Calculated properties

r2SCAN meta-GGA run on Mg3RhPd (space group Cmcm, No. 63) finished: ε2^inter(0.5 eV) = 72, ε2^inter(0.75 eV) = 47, ε2^inter(1 eV) = 37, ε2^inter(1.25 eV) = 27, ε2^inter(1.5 eV) = 17, ε2^inter(2 eV) = 14
r2SCAN+rVV10 run on Ba3TiAs4 (space group Pnma, No. 62) finished: principal component of the electric field gradient at the titanium site = -1.73 ×10²¹ V/m², EFG asymmetry (Ti) = 0.55, Ti NQCC (absolute value) = 10.4 MHz, maximum titanium nuclear quadrupole resonance (NQR) frequency = 2.15 MHz
r2SCAN meta-GGA run on BiAlAsO6 (space group P-31c, No. 163) finished: Fermi-level density of states = 0.22 per eV per atom
r2SCAN meta-GGA run on Nb4CAs2 (space group Pbam, No. 55) finished: shear modulus = 92.8 GPa, Young's modulus of elasticity = 238 GPa, Poisson's ratio σ = 0.28, ρ_calc = 7.90 g/cm³, bulk modulus under hydrostatic loading = 178 GPa, universal anisotropy = 0.73
r2SCAN+rVV10 run on MgCdZn2Se4 (space group I-42m, No. 121) finished: average atomic basin volume of magnesium from Bader analysis = 6.7 Å^3, average atomic basin volume of cadmium from Bader analysis = 21.6 Å^3, average atomic basin volume of zinc from Bader analysis = 14.8 Å^3, average atomic basin volume of selenium from Bader analysis = 34.9 Å^3
r2SCAN meta-GGA run on V3Ni6Ga (space group P2_1/m, No. 11) finished: NN Ni–Ni separation = 2.43 Å, shortest Ni–Ga bond length = 2.44 Å, shortest V–Ni bond length = 2.44 Å, NN V–V separation = 2.48 Å
r2SCAN meta-GGA run on Ba2NiRh3Sn4 (space group P-4m2) finished: volume-normalised absorption cross-section of a small spherical particle in water over 400–700 nm = 30 μm²/μm³, volume-normalised absorption cross-section of a small spherical particle in water over 700–1350 nm = 6.7 μm²/μm³
r2SCAN meta-GGA run on CrNi15Zn4 (space group P4/mmm) finished: average volume per atom = 11.0 A^3/atom